DFT results

| compound | space group | method | formation energy [eV per atom] |
|---|---|---|---|
| SrLu2O4 | Pnma | DFT-r2SCAN | -3.62 |